Calculated properties

## ZrHf₃C₄ (Cmmm)
DFT-r2SCAN results
ρ: 11.08 g cm⁻³
mean nearest-neighbour distance: 2.323 Å
length of lattice vector a: 6.588 Å
unit cell dimension b: 9.316 Å
cell length c: 3.294 Å
avg. NN distance at the Hf site (6 neighbors): 2.325 Å

## TiMo₂Sb (P4₂/mmc)
DFT-r2SCAN results
ρ: 9.051 g cm⁻³
mean nearest-neighbour distance: 2.610 Å
length of lattice vector a: 5.122 Å
cell length c: 5.056 Å
avg. NN distance at the Mo site (14 neighbors): 2.961 Å

## SrMgGa₂ (Fm3̄m)
DFT-r2SCAN results
ρ: 4.446 g cm⁻³
mean nearest-neighbour distance: 3.124 Å
length of lattice vector a: 7.215 Å
avg. NN distance at the Ga site (8 neighbors): 3.124 Å

## Sr₂IrPtGe₆ (Amm2)
DFT-r2SCAN results
ρ: 8.122 g cm⁻³
mean nearest-neighbour distance: 2.623 Å
length of lattice vector a: 6.343 Å
unit cell dimension b: 6.332 Å
cell length c: 10.16 Å
average distance from Ir to its 5 nearest neighbors: 2.453 Å

## HfAgInSn (Pmmm)
DFT-r2SCAN results
ρ: 10.42 g cm⁻³
mean nearest-neighbour distance: 3.016 Å
length of lattice vector a: 4.155 Å
unit cell dimension b: 4.373 Å
cell length c: 4.560 Å
avg. NN distance at the Hf site (12 neighbors): 3.087 Å

## Li₂ZrCl₆ (R3̄)
HSE06+D3 results
ρ: 2.522 g cm⁻³
mean nearest-neighbour distance: 2.488 Å
length of lattice vector a: 6.346 Å
cell length c: 18.00 Å
avg. NN distance at the Zr site (6 neighbors): 2.467 Å
experimental value: Li2ZrCl6 (phase not stated): density = 2.5 g/cm³ (298 K)

## As₂O₃ (P4̄2₁c)
DFT-r2SCAN results
ρ: 3.925 g cm⁻³
mean nearest-neighbour distance: 1.798 Å
length of lattice vector a: 8.044 Å
cell length c: 5.174 Å
avg. NN distance at the As site (5 neighbors): 2.238 Å
experimental value: As2O3 (phase not stated): density = 3860 kg/m³ (293 K)

## LuAgO₂ (P6₃/mmc)
DFT-r2SCAN results
ρ: 8.379 g cm⁻³
mean nearest-neighbour distance: 2.107 Å
length of lattice vector a: 3.400 Å
cell length c: 12.46 Å
avg. NN distance at the Ag site (2 neighbors): 2.068 Å

## alpha-Sn, -1.2% biaxial strain in the (001) plane
DFT-r2SCAN results
ρ: 5.639 g cm⁻³
mean nearest-neighbour distance: 2.832 Å
shortest Sn–X distance (X in the first shell): 2.832 Å
distance from Sn to its farthest first-shell neighbor: 2.832 Å
ε_⊥ (normal to the (001) plane): 1.109 %
experimental value: unstrained Sn (grey tin, Fd-3m): density = 5.75 g/cm³ (293 K)

## BaRu₂Cd (R3̄m)
DFT-r2SCAN results
ρ: 7.173 g cm⁻³
mean nearest-neighbour distance: 2.741 Å
length of lattice vector a: 4.583 Å
cell length c: 17.25 Å
avg. NN distance at the Ru site (7 neighbors): 2.707 Å

## Au₂InSn₇ (P1)
DFT-r2SCAN results
ρ: 8.784 g cm⁻³
mean nearest-neighbour distance: 2.879 Å
length of lattice vector a: 6.532 Å
unit cell dimension b: 6.575 Å
cell length c: 6.729 Å
average distance from Sn to its 4 nearest neighbors: 2.971 Å

## In₅GaSb₅As (P3m1)
DFT-r2SCAN results
ρ: 5.558 g cm⁻³
mean nearest-neighbour distance: 2.743 Å
length of lattice vector a: 4.537 Å
cell length c: 22.24 Å
avg. NN distance at the Sb site (4 neighbors): 2.794 Å

## Ba₂NbS₂Se₂ (I4/mmm)
DFT-r2SCAN results
ρ: 5.086 g cm⁻³
mean nearest-neighbour distance: 2.735 Å
length of lattice vector a: 4.831 Å
cell length c: 16.50 Å
avg. NN distance at the Nb site (6 neighbors): 2.510 Å

## HfZrNbN₃ (P6₃mc)
DFT-r2SCAN results
ρ: 9.814 g cm⁻³
mean nearest-neighbour distance: 2.229 Å
length of lattice vector a: 3.096 Å
cell length c: 16.50 Å
avg. NN distance at the Nb site (6 neighbors): 2.231 Å

## Al7As2Sb5 (R3m)
DFT-r2SCAN results
ρ: 4.081 g cm⁻³
mean nearest-neighbour distance: 2.580 Å
length of lattice vector a: 4.269 Å
cell length c: 73.27 Å
avg. NN distance at the Al site (4 neighbors): 2.616 Å

## CaPd₂Ga₃ (P6/mmm)
DFT-PBEsol results
ρ: 7.343 g cm⁻³
mean nearest-neighbour distance: 2.688 Å
length of lattice vector a: 5.363 Å
cell length c: 4.195 Å
avg. NN distance at the Pd site (6 neighbors): 2.607 Å

## MgScAuCu (F-43m)
DFT-r2SCAN results
ρ: 7.952 g cm⁻³
mean nearest-neighbour distance: 2.817 Å
length of lattice vector a: 6.507 Å
avg. NN distance at the Au site (8 neighbors): 2.817 Å

## ZrNbTiN₃ (P3̄m1)
DFT-r2SCAN results
ρ: 7.074 g cm⁻³
mean nearest-neighbour distance: 2.184 Å
length of lattice vector a: 3.029 Å
cell length c: 16.18 Å
avg. NN distance at the Ti site (6 neighbors): 2.157 Å

## BiSbSTeSe (Cm)
r²SCAN+D3(BJ) results
ρ: 6.426 g cm⁻³
mean nearest-neighbour distance: 2.802 Å
length of lattice vector a: 20.03 Å
unit cell dimension b: 4.116 Å
cell length c: 7.169 Å
interaxial angle β in the conventional cell: 95.43 degrees

## SrCrF₆ (P312)
DFT-r2SCAN results
ρ: 3.396 g cm⁻³
mean nearest-neighbour distance: 1.901 Å
length of lattice vector a: 5.322 Å
cell length c: 5.055 Å
avg. NN distance at the Cr site (6 neighbors): 1.825 Å

## Ti₆MoWGe₄ (C2/m)
DFT-r2SCAN results
ρ: 7.659 g cm⁻³
mean nearest-neighbour distance: 2.680 Å
length of lattice vector a: 8.463 Å
unit cell dimension b: 6.993 Å
cell length c: 6.629 Å
interaxial angle β in the conventional cell: 108.6 degrees

## HfMoTi₂N₄ (Pmm2)
DFT-r2SCAN results
ρ: 8.734 g cm⁻³
mean nearest-neighbour distance: 2.145 Å
length of lattice vector a: 2.959 Å
unit cell dimension b: 5.348 Å
cell length c: 5.121 Å
avg. NN distance at the Mo site (6 neighbors): 2.172 Å

## ZnSnCl₆ (R3̄)
DFT-r2SCAN results
ρ: 3.550 g cm⁻³
mean nearest-neighbour distance: 2.465 Å
length of lattice vector a: 6.182 Å
cell length c: 16.82 Å
avg. NN distance at the Cl site (2 neighbors): 2.468 Å

## SnAs₂Se₂Te₂ (R3m)
rVV10 results
ρ: 5.774 g cm⁻³
mean nearest-neighbour distance: 2.851 Å
length of lattice vector a: 4.139 Å
cell length c: 39.64 Å
As-site bond distance averaged over the first neighbor shell: 2.840 Å